monoclinic Ta<sub>3</sub>W<sub>2</sub>C<sub>5</sub> (tantalum tungsten carbide) in C2/m ((001) plane strained biaxially by -4.5%, remaining dimensions unchanged) was studied in GGA-PBEsol, where its density of states within about 0.2 eV of the Fermi level equals 0.336 states/eV per atom, its energy relative to the unstrained cell equals 140.5 meV/atom and its mean in-plane stress, positive in tension equals -51.56 GPa. Within LDA, orthorhombic titanium monosilicide (TiSi) in Cmmm ((001)-plane biaxial strain: +4.5%) is found to have a density of states within about 0.2 eV of the Fermi level of 0.633 states/eV per atom, an energy relative to the unstrained cell of 31.88 meV/atom and a mean in-plane stress, positive in tension of 7.827 GPa. rhombohedral HfNb<sub>4</sub>C<sub>5</sub> (hafnium niobium carbide) in R-3m was studied in GGA-PBE (remark: doubtful), where its density of states within about 0.2 eV of the Fermi level equals 0.276 states/eV per atom. cubic intermetallic HfMoCo<sub>4</sub> in F-43m was studied in WC, where its density of states within about 0.2 eV of the Fermi level equals 1.588 states/eV per atom. molybdenum (Mo) was studied in r²SCAN, where its density of states within about 0.2 eV of the Fermi level equals 0.561 states/eV per atom, its mean Fermi velocity equals 8.299 10⁵ m/s, its shear modulus (Hill average) equals 123.7 GPa, its Young's modulus (Hill average) equals 322.1 GPa, its elastic constant C11 equals 489.4 GPa and its elastic constant C12 equals 163.0 GPa. As measured, it has a shear modulus of 123 GPa (bcc), a Young's modulus of 325 GPa (293 K), a C11 of 460 GPa (bcc) and a C12 of 172.7 GPa (single crystal). Within LAK, ScIrSi3 in I4mm is found to have a density of states within about 0.2 eV of the Fermi level of 0.264 states/eV per atom. Within SCAN, Ta2WSi6 in C222 is found to have a density of states within about 0.2 eV of the Fermi level of 0.260 states/eV per atom. Within GGA-PBEsol, rhombohedral Nb<sub>2</sub>Zr<sub>3</sub>N<sub>5</sub> (niobium zirconium nitride) in R-3m is found to have a density of states within about 0.2 eV of the Fermi level of 0.373 states/eV per atom. Within PBE+D3(BJ), orthorhombic AsPdSe in Immm (P = 20 GPa) is found to have a density of states within about 0.2 eV of the Fermi level of 0.452 states/eV per atom. WSiC2 in P3m1 was studied in LDA (remark: doubtful: the average over energy may be far from the value at the Fermi level itself, and can even change the other way), where its density of states within about 0.2 eV of the Fermi level equals 0.335 states/eV per atom. Within GGA-PBE, tetragonal intermetallic NiCuAl<sub>2</sub> in P4/mmm ((001)-plane biaxial strain: +4.5%) is found to have a density of states within about 0.2 eV of the Fermi level of 0.273 states/eV per atom, a mean Fermi velocity of 8.695 10⁵ m/s, an energy relative to the unstrained cell of 20.45 meV/atom and a mean in-plane stress, positive in tension of 6.069 GPa. orthorhombic CGeSnTa in Pmm2 was studied in r²SCAN, where its density of states within about 0.2 eV of the Fermi level equals 0.487 states/eV per atom and its mean Fermi velocity equals 4.732 10⁵ m/s. trigonal CHfN<sub>2</sub>V<sub>2</sub> in P3m1 was studied in GGA-PBEsol, where its density of states within about 0.2 eV of the Fermi level equals 0.625 states/eV per atom. trigonal STe<sub>5</sub>Zr<sub>3</sub> in P3m1 ((0001) plane strained biaxially by -3%, remaining dimensions unchanged) was studied in LDA, where its density of states within about 0.2 eV of the Fermi level equals 0.363 states/eV per atom. Within GGA-PBE, cubic intermetallic LiPtInGa in F-43m is found to have a density of states within about 0.2 eV of the Fermi level of 0.237 states/eV per atom and a mean Fermi velocity of 10.74 10⁵ m/s. rhombohedral intermetallic Ru<sub>2</sub>CoNiAl<sub>4</sub> in R-3m (+3.6% strain along [0001], no Poisson relaxation) was studied in GGA-PBE, where its density of states within about 0.2 eV of the Fermi level equals 0.231 states/eV per atom, its energy relative to the unstrained cell equals 15.89 meV/atom and its uniaxial stress, positive in tension equals 10.74 GPa.